First-principles data

| Formula | Symmetry | Method | Shear modulus G [GPa] | Elastic modulus [GPa] |
|---|---|---|---|---|
| BaDyAgTe3 | Cmcm | r2SCAN+rVV10 | 21 | 54 |
| hexagonal mercury monoxide | - | r2SCAN+D4 | 15 | 41 |